DFT results

Q: What does PET-OMAD-S (machine-learned potential) give for MoB$_{2}$ (10-10) (space group P6$_{3}$/mmc, No. 194) (5.0 Å film)?
A: The surface energy γ is 2.99 J/m2.

Task: estimate the MACE-MPA-0 (machine-learned potential) result for NaSn$_{2}$As$_{2}$ (11-20) (space group R-3m, No. 166) (8.1 Å film).
Answer: surface energy γ 0.44 J/m2

Q: What does PBEsol give for TiVSi$_{4}$ (0 1 0) (space group Amm2, No. 38) (5.2 Å film)?
A: The surface energy γ is 2.15 J/m2.

Task: estimate the r²SCAN result for Ti$_{3}$CN$_{2}$ (10-10) (space group P-3m1, No. 164) (7.9 Å film) (remark: doubtful: it includes the strain energy of another functional's geometry).
Answer: surface energy γ 3.19 J/m2

Q: What does PBE give for face-centered cubic Cu (1 1 0) (14.2 Å film)?
A: The surface energy γ is 1.53 J/m2.
Experiment gives Cu (Fm-3m) a mean surface energy of 1.67 J/m².

Q: What does LDA (VWN) give for CsCl-type IrGa (1 1 0) (space group Pm-3m, No. 221) (6.5 Å film) (remark: doubtful: it includes the strain energy of another functional's geometry)?
A: The surface energy γ is 1.73 J/m2.

Task: estimate the PBE result for SnS$_{2}$ (1 1 0) (space group I-42d, No. 122) (10.2 Å film) (remark: doubtful: it includes the strain energy of another functional's geometry).
Answer: surface energy γ 0.51 J/m2

Q: What does PBEsol give for ordered Ge$_{0.5}$Si$_{0.5}$O$_{2}$ (0 0 1) (space group P-42$_{1}$m, No. 113) (11.2 Å film)?
A: The surface energy γ is 2.59 J/m2.

Q: What does LDA give for MgCuSe$_{2}$ (1 0 0) (space group Pmn2$_{1}$, No. 31) (6.0 Å film) (remark: doubtful: it includes the strain energy of another functional's geometry)?
A: The surface energy γ is 0.54 J/m2.

Task: estimate the r²SCAN result for the (0001) surface of ScAu3 (space group P63/mmc) (4.8 Å film) (remark: doubtful: it includes the strain energy of another functional's geometry).
Answer: surface energy γ 1.06 J/m2

Q: What does LAK give for LiBO$_{2}$ (0 1 0) (space group P2$_{1}$/c, No. 14) (8.7 Å film) (remark: doubtful: it includes the strain energy of another functional's geometry)?
A: The surface energy γ is 0.78 J/m2.

Q: What does rigid-ion Morse (force field) give for ilmenite-type ZnTiO$_{3}$ (0001) (space group R-3, No. 148) (9.4 Å film)?
A: The surface energy γ is 0.98 J/m2.

Q: What does r²SCAN give for ordered PdTe$_{0.5}$Se$_{1.5}$ (1 0 0) (space group P2$_{1}$, No. 4) (12.1 Å film) (remark: doubtful: it includes the strain energy of another functional's geometry)?
A: The surface energy γ is 0.48 J/m2.

Task: estimate the Vashishta (force field) result for zincblende InP (1 1 0) (6.3 Å film).
Answer: surface energy γ 0.60 J/m2
Measurements on it find a surface energy of 0.86 J/m² (single crystal, (110) face, indentation bend fracture).

Q: What does PBE give for Ta$_{2}$O$_{5}$ (0 1 0) (space group Cmmm, No. 65) (13.0 Å film) (remark: doubtful: it includes the strain energy of another functional's geometry)?
A: The surface energy γ is 0.55 J/m2.

Task: estimate the rigid-ion Morse (force field) result for ordered Mg$_{0.25}$Zn$_{0.75}$O (0 1 0) (space group Amm2, No. 38) (7.9 Å film).
Answer: surface energy γ 2.92 J/m2